DFT results

Calculations on the surface reaction HCl(ads) → Cl(ads) + H(ads) on W(110) with rev-vdW-DF2 (remark: not checked against measurements) yield a reaction energy E_rxn, non-interacting separate adsorbates of -2.37 eV.